DFT results

Zr5Ga2Ge (I4/mcm) by r²SCAN => magnetization 0.26 T, spin polarization at the Fermi level -27 %
Al4Sc3Ti (P4/mmm, no. 123) by r²SCAN => magnetization 0.069 T, spin polarization at the Fermi level -6 %
Fe5Pt6Ta (Cmmm, no. 65) by r²SCAN => magnetization 1.11 T, spin polarization at the Fermi level -38 %
CaF8Li2Pu (I-4, no. 82) by r²SCAN+U => magnetization 0.32 T
CaGeNNi2 (Cmcm, no. 63) by r²SCAN => magnetization 0.12 T, spin polarization at the Fermi level -13 %
Bi2O4Yb (P21/m, no. 11) by r²SCAN+rVV10 => magnetization 0.051 T, spin polarization at the Fermi level -76 %
BiCl6CrRb (C2, no. 5) by r²SCAN+U+rVV10 => magnetization 0.17 T
Co4Ti3V (P4/mmm, no. 123) by r²SCAN => magnetization 0.53 T, spin polarization at the Fermi level 65 %
KCo(HCO2)3 (C2/c, no. 15) by r²SCAN+U => magnetization 0.21 T
Sc6Co2Ru (Immm) by r²SCAN => magnetization 0.008 T, spin polarization at the Fermi level -18 %
FeThI (P-3m1) by r²SCAN+rVV10 => magnetization 0.15 T, spin polarization at the Fermi level 5 %
Rh3Sc2Sn (P-3m1, no. 164) by r²SCAN => magnetization 0.059 T, spin polarization at the Fermi level 17 %